First-principles data

When Al1 Cd1 Gd3 S7 (space group #173) is calculated with r2SCAN, the electron density of states mass is 23 m_e, the effective density of conduction states at 300 K is 2.7e+21 per cm³, the distance to the next conduction band of its spin is 0.00 eV, the hole mass is 2.1 m_e, the hole density of states mass is 4.5 m_e and the effective density of valence states at 300 K is 2.4e+20 per cm³. We ran r2SCAN+rVV10 on Fr3 P2 (space group #15) and found that its sizes of spin moments (with spin-orbit coupling, P) is 0.15 μB and its net spin moment (with spin-orbit coupling) is 0.99 μB per formula unit.